Calculated properties

- planar-constrained layered hexagonal phase of Al0.75Sc0.25N with 8.33% of the cations replaced by Ti and 8.33% of the anions by C, fully relaxed, single Al32Sc12Ti4C4N44 SQS: r2SCAN+rVV10 cell volume divided by the number of cation sites 21.68 Å^3, c/a ratio 1.254
- polar orthorhombic (Pca21) ZrO2 with Sc on 6.25% of the cation sites and H on 3.12% of the anion sites, fully relaxed, single Zr30Sc2O62H2 SQS: r2SCAN+rVV10 cell volume divided by the number of cation sites 33.81 Å^3, mean polar shift of the anions from ideal fluorite positions 0.283 Å
- wz-AlN:Mg,Ti with 8.33% Mg and 8.33% Ti as percentages of all cation sites, (0001) film, -2% biaxial strain, Al40Mg4Ti4N48 SQS cell, homogeneous polarization switching via the h-BN-like structure: r2SCAN+rVV10 average volume per cation in the transition-state structure 18.60 Å^3, c/a ratio at the saddle point 1.465, calculated bandgap energy (at the transition state) 1.4 eV
- rock salt Al0.75Sc0.25N with Mg on 2.08% of the cation sites and Hf on 2.08% of the cation sites, stress-free, one quasi-random Al34Sc12HfMgN48 cell: r2SCAN+rVV10 cell volume divided by the number of cation sites 18.38 Å^3
- Mg-Zr co-doped h-BN-like AlN (8.33% Mg, 8.33% Zr of cation sites), constrained to be planar, in-plane lattice fixed to that of wurtzite (0001) at +1% biaxial strain, one Al40Mg4Zr4N48 special quasirandom structure: r2SCAN+rVV10 cell volume divided by the number of cation sites 19.74 Å^3, c/a ratio 1.384, average in-plane stress (positive = tensile, negative = compressive) -22.1 GPa
- C-doped tetragonal (P42/nmc) ZrO2 with C on 3.12% of anion sites and charge-compensating O vacancies on 3.12% of O sites, supercell of Zr32C2O60, σij = 0 for all components: r2SCAN+rVV10 cell volume divided by the number of cation sites 33.52 Å^3
- layered hexagonal (held flat) AlN with Ga on 12.5% of the cation sites and Lu on 12.5% of the cation sites, stress-free, one quasi-random Al36Ga6Lu6N48 cell: r2SCAN+rVV10 cell volume divided by the number of cation sites 21.14 Å^3, c/a ratio 1.273
- wz-AlN:In,La with 16.7% In and 16.7% La as percentages of all cation sites, cell relaxed to zero stress, single Al32In8La8N48 SQS, lowest-energy polarization inversion path found with no imposed uniformity, 48 f.u.: r2SCAN+rVV10 average volume per cation in the transition-state structure 25.89 Å^3, c/a ratio at the saddle point 1.636, calculated bandgap energy (at the transition state) 2.0 eV